Computed values

dissociation of adsorbed CH2C(O)CHC(CH2)O into adsorbed CH2C(O)CHC(CH)O and H on Ir(100) by harmonic transition-state theory on optB88-vdW//rev-vdW-DF2 (remark: the same calculation in rev-vdW-DF2 missed its lab check on barriers) -> log10(k_f/s⁻¹) at 200 °C 6.9, log10(k_f/s⁻¹) at 300 °C 8.0, log10(k_f/s⁻¹) at 400 °C 8.8, log10 of the reverse rate coefficient in s⁻¹ per surface site at 300 °C, for unit coverages of the reacting species 6.9
the reaction Rh(EtCp)(cod)* + O* → Rh(cyclo[CH2CH2CHCHCH2CHCHCH])(EtCp)* + OH* on Rh(100), cod: 1,5-cyclooctadiene by harmonic transition-state theory on optB88-vdW//rev-vdW-DF2 (remark: the same calculation in rev-vdW-DF2 missed its lab check on barriers; an adsorbed state has a lower form, perhaps behind a barrier; a lower path, on which other bonds change too, may exist) -> log10 of the forward rate coefficient in s⁻¹ per surface site at 200 °C, for unit coverages of the reactants -1.2, log10 of the forward rate coefficient in s⁻¹ per surface site at 300 °C, for unit coverages of the reactants 1.3, log10 of the forward rate coefficient in s⁻¹ per surface site at 400 °C, for unit coverages of the reactants 3.0